Computed values

Crystal, Case, Method, Remark, Shear-type domain boundary energy (Frenkel-Kontorova) [eV/nm], Line energy of a tensile domain wall in the Frenkel-Kontorova model [eV/nm], Tensile domain wall thickness in the FK model [nm]
a bilayer of WSSe (Se-W-S from the bottom) on WSSe (S-W-Se from the bottom) sliding from AbA BcB to AbA CaC stacking, "at -2% biaxial strain, sites lettered from the bottom, anions in capitals", DFT (LDA), not checked against measurements, 1.048, 1.638, 7.13